First-principles data

Formula & Symmetry & Theory & Volume [Å3/atom] \\
\hline
TiVS$_3$Se & Pm & rVV10 & 19.5 \\